Simulation summary

Formula	Symmetry	Functional	net magnetic moment μ [Bohr magnetons per atom]
Sc2Ba2Se5	P-1, No. 2	r²SCAN	0.0
GaCuGeP3	P4/nmm, No. 129	r²SCAN+rVV10	0.0
BaSrZrO4	P-421m	r²SCAN	0.0
Mn2N	I41/amd	r²SCAN	0.0